First-principles data

Calculations on a neutral Ga interstitial in Ta6Ga5 (space group P63/mmc) (44-atom cell) with PBEsol yield a N(E) within ~0.4 eV of E_F of 0.384 states/eV per atom. With r2SCAN, we obtain for V2Pt9Ag (space group P4/mmm) a N(E) within ~0.4 eV of E_F of 0.874 states/eV per atom, a spin polarization near the Fermi level of 28.03 % and a maximum site-projected spin moment of 1.357 μB. Calculations on Ba4SrCa2 (space group R-3m) with HSE06 yield a N(E) within ~0.4 eV of E_F of 1.160 states/eV per atom, a modulus of rigidity (Hill average) of 6.69 GPa, a Young's modulus (Voigt–Reuss–Hill average) of 16.56 GPa, a stiffness matrix element C11 of 23.54 GPa, a stiffness matrix element C12 of 5.31 GPa and a stiffness matrix element C13 of 2.25 GPa. Calculations on Zn substituting for Au (4-fold site) in BaAu3Ge (space group C2/m) (1 in 18) with PBEsol yield a N(E) within ~0.4 eV of E_F of 0.381 states/eV per atom. Calculations on S3Sn2Te (space group P3m1) with mBEEF yield a N(E) within ~0.4 eV of E_F of 0.208 states/eV per atom. With optPBE-vdW, we obtain for Ni_Cu in Al4CuRh3 (space group Pmmm) (sublattice concentration 1/4) a N(E) within ~0.4 eV of E_F of 0.386 states/eV per atom. Calculations on CrHf2N6Zr3 (space group P-3m1) with HSE06 yield a N(E) within ~0.4 eV of E_F of 0.263 states/eV per atom, a spin polarization near the Fermi level of -5.02 % and a maximum site-projected spin moment of 2.466 μB. With PBEsol, we obtain for Cu_Pd in AgMgPdSr (space group R3m) (sublattice concentration 1/8) a N(E) within ~0.4 eV of E_F of 0.405 states/eV per atom. Calculations on Gd_Ta in 2H-tantalum(IV) sulfide (doped with 25% gadolinium) with rVV10 yield a N(E) within ~0.4 eV of E_F of 0.735 states/eV per atom, a spin polarization near the Fermi level of 10.68 %, a total magnetization of the cell of 5.99 μB and a maximum site-projected spin moment of 6.862 μB. Calculations on Mn_Co in CoCu2Ru (space group P4/mmm) (sublattice concentration 1/9) with r2SCAN yield a N(E) within ~0.4 eV of E_F of 0.731 states/eV per atom, a spin polarization near the Fermi level of -9.09 %, a total magnetization of the cell of 29.72 μB and a maximum site-projected spin moment of 3.757 μB. Calculations on Sc5SiTe4 (space group I4/m) with PBEsol yield a N(E) within ~0.4 eV of E_F of 0.544 states/eV per atom. Calculations on a neutral N interstitial in Mg2Ir3Zn3 (space group Amm2) (24-atom cell) with r2SCAN-L yield a N(E) within ~0.4 eV of E_F of 0.497 states/eV per atom. With HSE06, we obtain for D019 Ir3Mo a N(E) within ~0.4 eV of E_F of 0.505 states/eV per atom. With LDA, we obtain for Rh4CuAl3 (space group Pmmm) a N(E) within ~0.4 eV of E_F of 0.410 states/eV per atom. With WC, we obtain for neutral Pt_Rh in PtRhSi (space group F-43m) (48-atom supercell) a N(E) within ~0.4 eV of E_F of 0.314 states/eV per atom. Calculations on C11b Cr2Al (space group I4/mmm) with LDA yield a N(E) within ~0.4 eV of E_F of 0.749 states/eV per atom. With PBEsol, we obtain for a neutral Au vacancy (next to 10 Au and 2 Ti) in TiAu8 (space group I4/mmm) (27-atom cell) a N(E) within ~0.4 eV of E_F of 0.712 states/eV per atom. With r2SCAN+SOC, we obtain for AsLa2Se (space group C2/c) a N(E) within ~0.4 eV of E_F of 0.416 states/eV per atom. With HISS, we obtain for neutral V_Sb in Al2GaInSb4 (space group P-42m) (32-atom supercell) a N(E) within ~0.4 eV of E_F of 0.318 states/eV per atom. Calculations on Ni7B3 (space group P63mc) with HSE06 yield a N(E) within ~0.4 eV of E_F of 0.330 states/eV per atom. With PBEsol, we obtain for a neutral N interstitial in Y4AsTe3 (space group Cmmm) (32-atom cell) a N(E) within ~0.4 eV of E_F of 0.380 states/eV per atom. Calculations on Mg2LaPd (space group Cmcm) with LAK yield a N(E) within ~0.4 eV of E_F of 0.520 states/eV per atom. Calculations on Fe_Ni in BaGeNi2 (space group R-3m) (sublattice concentration 1/16) with r2SCAN yield a N(E) within ~0.4 eV of E_F of 0.644 states/eV per atom, a spin polarization near the Fermi level of -0.23 %, a total magnetization of the cell of 2.674 μB and a maximum site-projected spin moment of 2.771 μB. With optB88-vdW, we obtain for Bi substituting for Sc (next to 3 Si and 3 Te) in Sc8Si3Te4Se (space group R-3m) (1 in 16) a N(E) within ~0.4 eV of E_F of 0.369 states/eV per atom.